Computed values

AuAgCl$_{6}$ in P312 was studied in ωB97X (remark: doubtful), where its calculated minimum direct band gap equals 5.706 eV.